DFT results

Within vdW-DF3-opt2, AlAsS<sub>2</sub> in No. 13 is found to have a density of states within about 0.2 eV of the Fermi level of 0.168 states/eV per atom.
Within r2SCAN meta-GGA, Co<sub>4</sub>Ru<sub>5</sub> in No. 139 (uniaxial [110] strain of +2%, laterally clamped) is found to have a density of states within about 0.2 eV of the Fermi level of 1.209 states/eV per atom, an energy relative to the unstrained cell of 6.719 meV/atom and a uniaxial stress, positive in tension of 8.967 GPa.
NbWMo4 in Cmmm was studied in HSE06 hybrid DFT, where its lowest optical phonon at the zone centre (negative if imaginary) equals 160.8 cm⁻¹.
Within DFT (PBEsol), L12 VPd<sub>3</sub> (+3% strain applied along the [001] axis) is found to have a density of states within about 0.2 eV of the Fermi level of 1.163 states/eV per atom, a spin polarisation near the Fermi level of 87.85 %, a largest spin moment on one atom of 1.321 μB, an energy relative to the unstrained cell of 6.969 meV/atom and a uniaxial stress, positive in tension of 5.292 GPa.